a-HfO2 (6.7 OH/nm²), reaction O-H* + HfCp2Cl2 → O-Hf(C5H5)2Cl* + HCl (HfCp2Cl2 = dichlorobis(cyclopentadienyl)hafnium), 1.19 nm² cell by optB88-vdW//r2SCAN+rVV10 (remark: not checked against measurements; one patch of a glass that a learned potential made) -> reaction energy (from the separated reactants to the adsorbed products) -0.91 eV, reaction energy (from the separated reactants to the separated products) -0.38 eV, desorption energy of the gaseous product 0.53 eV
bond scission of adsorbed CH2C(O)CHC(C)O that gives CH2C(O)CHCC* and O* on ruthenium (10-11) by rev-vdW-DF2 (remark: not checked against measurements) -> reaction energy (each species adsorbed separately) -0.74 eV
the reaction SiFI2* → SiFI* + I* on Si-terminated tetragonal MoSi2(112) by rev-vdW-DF2 (remark: not checked against measurements) -> reaction energy (each species adsorbed separately) -0.30 eV
adsorbed BCl + adsorbed H → adsorbed HCl + adsorbed B over Ni(111) by RPBE//rev-vdW-DF2 (remark: not checked against measurements) -> reaction energy (each species adsorbed separately) 2.24 eV